When Si on the Sn site in SrAlSnH [P3m1, no. 156] (1 of 9 replaced) is calculated with DFT (r2SCAN), the cell parameter a is 4.463 angstrom, the unit-cell edge length c is 5.104 angstrom, the avg. dopant–NN distance (3 neighbors) is 2.500 angstrom and the volumetric strain based on volume per atom is -1.634 %. We ran PET-MAD-S 1.6 (machine-learned potential) on ordered Al0.75In0.25N [Pm-3m, no. 221] and found that its formation energy referenced to the Fm-3m phases of AlN and InN is 243.0 meV atom⁻¹.